Computed values

Calculations on the reaction O-H* + MoCl5 → O-MoCl4* + HCl at a full inhibitor layer of butylphosphonic acid (bound by BuPO3H2 + OH* → PC4H10O3* + H2O; 3.4 per nm²), less one molecule per cell, on amorphous SiO2 with 4.1 OH/nm² (surface cell area 1.45 nm², p = 10 Pa) with transition-state theory on rev-vdW-DF2//r²SCAN+rVV10 (remark: not checked against measurements; from a constrained structure, not a true saddle; one patch of a glass that a learned potential made; the slab has a lower form; with estimated vibrations) yield a log10 of the rate constant from the adsorbed state in s⁻¹ at 400 °C of -1.8.
With transition-state theory on rev-vdW-DF2//r²SCAN+rVV10, we obtain for the reaction N-H* + Ru(EtCp)(dmpd) → N-Ru(dmpd)* + EtCpH (Ru(EtCp)(dmpd) = (2,4-dimethylpentadienyl)(ethylcyclopentadienyl)ruthenium) on a-Si3N4 surface bearing 4.3 NH2 groups and 4.3 NH groups per nm² (surface cell area 1.16 nm², p = 10 Pa) (remark: this method missed its lab check on sticking probabilities; crowded by its periodic images; its edge-sharing tetrahedra may be unusually reactive; one patch of a glass that a learned potential made; the slab has a lower form; with estimated vibrations) a log10 of the rate constant from the adsorbed state in s⁻¹ at 250 °C of -6.5.